We ran HSE on Al1 Ir1 Li1 Zr1 in No. 216 and found that its bulk modulus is 149 GPa.
We ran r2SCAN+rVV10 on Ge1 In2 Te4 in No. 166 and found that its volume is 30 Å³ per atom.
We ran SevenNet-l3i5 (machine-learned potential) on Se6 Sn2 Ti1 in No. 148 (remark: doubtful: it includes the strain energy of another functional's geometry) and found that its formation energy is -0.6 eV per atom.
We ran r²SCAN on Ba2 Cs1 O5 Ta1 in No. 71 (fixed RbBa2TaO5 cell) (remark: without LO-TO splitting) and found that its highest zone-center phonon frequency is 685 cm⁻¹.
When Ba3 P2 (phase not stated) is measured, the formation enthalpy is -118 kcal/mol (298 K). We ran PET-OMat-S (machine-learned potential) on Ba3 P2 in No. 164 and found that its formation energy is -1.0 eV per atom.
When In4 N2 P1 Sb1 in No. 115 is calculated with HSE, the volume is 22 Å³ per atom.
We ran MS-B86bl on ZrNi4Cu in F-43m and found that its volume is 12 Å³ per atom.
When baddeleyite-type NbNO is calculated with LDA, the formation energy is -2.1 eV per atom.
When Pb2CdS2Se in P3m1 is calculated with PET-MAD-S 1.6 (machine-learned potential), the elastic constant C44 is 29.00 GPa, the Poisson's ratio (Hill average) is 0.335, the longitudinal speed of sound in a polycrystal is 3.494 km/s, the transverse speed of sound in a polycrystal is 1.740 km/s and the elastic Debye temperature is 197.9 K.
When C2 Cu1 N3 in No. 63 is calculated with rVV10, the volume is 13 Å³ per atom.
When Ag1 Mg1 Y2 in No. 225 is calculated with PET-OMAD-S (machine-learned potential) (remark: without LO-TO splitting), the highest zone-center phonon frequency is 229 cm⁻¹.
When As1 Bi1 Lu2 in No. 166 ((0001) biaxial strain, ε = -1.2%) is calculated with CHGNet 0.3.0 (machine-learned potential) (remark: doubtful: it relaxed to a cell whose proportions differ from the given one's by over 8%), the lowest optical phonon at the zone centre (negative if imaginary) is 33.01 cm⁻¹.
When NbTiSi in I4/mmm is calculated with OFR2, the density of states within about 0.4 eV of the Fermi level is 0.644 states/eV per atom.
We ran PET-OMat-S (machine-learned potential) on Li2 Se2 Sn1 Te2 Zn1 in No. 5 (remark: without LO-TO splitting) and found that its highest zone-center phonon frequency is 344 cm⁻¹.
When Ag1 Co2 Ti2 in No. 71 is calculated with r²SCAN (remark: doubtful), the density is 7.416 g/cm³, the mean distance to the nearest neighbour is 2.347 Å, the lattice constant a is 4.259 Å, the lattice constant b is 5.048 Å, the lattice constant c is 6.696 Å and the mean distance from the Ag site to its 4 nearest neighbours is 2.572 Å.
When Mn1 Si2 in No. 181 is calculated with GGA-PBEsol, the transverse speed of sound in a polycrystal is 4.471 km/s and the elastic Debye temperature is 657.6 K.
When Ge8 Pb1 Sn3 in No. 156 is calculated with GFN1-xTB (tight binding) (remark: without LO-TO splitting), the highest zone-center phonon frequency is 236 cm⁻¹.
We ran GGA-PBEsol on Cd1 Cs1 Na1 S4 Sn1 in No. 82 and found that its volume is 28 Å³ per atom.
When Ru1 Ti5 in No. 123 is calculated with HSE, the density of states within about 0.2 eV of the Fermi level is 0.814 states/eV per atom, the shear modulus (Hill average) is 76.09 GPa, the Young's modulus (Hill average) is 194.0 GPa, the elastic constant C11 is 295.6 GPa, the elastic constant C12 is 62.26 GPa and the elastic constant C13 is 101.7 GPa.
When LaHgHfBi3 in P21/m is calculated with r2SCAN-L (remark: doubtful: it includes the strain energy of another functional's geometry), the formation energy is -0.4 eV per atom.
We ran GGA-PBEsol on Cs2 F6 Na1 Tl1 in No. 225 (remark: without LO-TO splitting) and found that its highest zone-center phonon frequency is 448 cm⁻¹.
When Ge4 Sn1 in No. 74 (under biaxial strain of +2.4% in the (100) plane, other dimensions fixed) is calculated with GFN1-xTB (tight binding), the energy relative to the unstrained cell is 13.13 meV/atom and the mean in-plane stress, positive in tension is 3.184 GPa.
When Ga5 In1 P3 Sb3 in No. 156 (P = 1 GPa) is calculated with PET-MAD-S 1.6+D3(BJ) (machine-learned potential) (remark: without LO-TO splitting), the highest zone-center phonon frequency is 374 cm⁻¹.
We ran GGA-PBEsol on Cu2 Ge2 Mg1 Sr1 in No. 164 and found that its elastic constant C33 is 98.91 GPa, its elastic constant C44 is 38.11 GPa, its Drude plasma energy (mean over directions) is 4.774 eV, its Drude plasma energy (in the basal plane) is 4.994 eV, its Drude plasma energy (along c) is 4.300 eV and its resistivity times mean free path, ρλ (mean over directions) is 14.34 10⁻¹⁶ Ω m².